DFT results

| crystal | space group | method | remark | result |
|---|---|---|---|---|
| P4/nmm CaHI(001) on I-42d CuInSe2(110) | - | r2SCAN+rVV10 with HSE06 band edges | - | ΔEv (CaHI relative to CuInSe₂) -1.34 eV; ΔEc (CaHI relative to CuInSe₂) 1.83 eV |
| SrMg2O3 | P-3m1 | DFT-r2SCAN | - | r2SCAN electronic dielectric constant 3.41 |
| YSi contact on BP(110) | - | r2SCAN with HSE06 band edges | this method failed a lab check: a barrier's change between two contacts on one III–V crystal; this method failed a lab check: a barrier's change between two nitrides or other such compounds on Si or Ge | φBn 1.48 eV; φBp 0.469 eV |
| Pd(111) on SrO(001) (rock salt structure) | - | r2SCAN+rVV10 with HSE06 band edges | - | φBn 2.97 eV |